Computed values

With r2SCAN meta-GGA, we obtain for Ga1 Mn1 Nb1 Rh1 (No. 216) an avg. spin mag. moment per Mn (own + induced) of 3.25 μ_B.
With r2SCAN+U, we obtain for Li1 Mn4 O8 (No. 19) a conduction-band density-of-states effective mass of 3.8 mₑ, a 300 K effective density of conduction-band states NC of 1.8e+20 cm⁻³, a CB1–CB2 separation within the CBM spin channel of 0.00 eV, a hole effective mass of 12 mₑ, a valence-band density-of-states effective mass of 15 mₑ and an effective density of states for holes at room temperature of 1.4e+21 cm⁻³.